Simulation summary

formula & space group & system & method & remark & specific surface energy [J/m²] \\
\hline
CrSn$_{2}$ & P6$_{4}$22 & (0001) surface, thickness t = 12.4 Å & PBEsol & - & 0.58 \\
CuLiO & I4/mmm & (110) surface, thickness t = 18.1 Å & RPBE & doubtful: it includes the strain energy of another functional's geometry & 0.32 \\
MoPt2-type Pt$_{2}$V & - & (010) surface, thickness t = 5.7 Å & PBEsol & doubtful: it includes the strain energy of another functional's geometry & 3.06 \\
GeS2 & P3221 & (0001) surface, 9.2 Å film & LDA & - & 0.67 \\
ordered Mg$_{0.8}$Zn$_{0.2}$O & C2/m & (100) surface, thickness t = 4.3 Å & rigid-ion Morse (force field) & - & 3.00 \\
L10 GaTi & - & (110) surface, thickness t = 15.7 Å & PET-OMat-S (machine-learned potential) & - & 1.38 \\
NiCuAl & I4mm & (110) surface, 12.3 Å film & PBEsol & - & 1.65 \\
AlCoRhTi & P4mm & (110) surface, thickness t = 8.5 Å & PBEsol & - & 1.86 \\
BiLi$_{2}$S$_{4}$Sc & C2/m & (010) surface, thickness t = 7.6 Å & LDA & doubtful: it includes the strain energy of another functional's geometry & 0.78 \\
rock-salt ScP & Fm-3m & (001) surface, 5.3 Å film & PBEsol & - & 0.89 \\
alpha-CuV2O6 & P-1 & (100) surface, 10.0 Å film & r2SCAN+D3(BJ) & doubtful: it includes the strain energy of another functional's geometry & 0.83 \\
HfZrO4 & P21/c & (001) surface, 8.0 Å film & LDA & - & 1.74 \\
LiCdSn & P63/mmc & (11-20) surface, 9.6 Å film & PBEsol & - & 0.52 \\
IrRu & P-6m2 & (11-20) surface, thickness t = 5.4 Å & LDA & doubtful: it includes the strain energy of another functional's geometry & 4.22 \\
CoNiGe2Si2 & R-3m & (11-20) surface, 5.8 Å film & PBE & doubtful: it includes the strain energy of another functional's geometry & 1.18 \\
L12 NbRu$_{3}$ & - & (111) surface, thickness t = 9.0 Å & PBE & - & 2.21 \\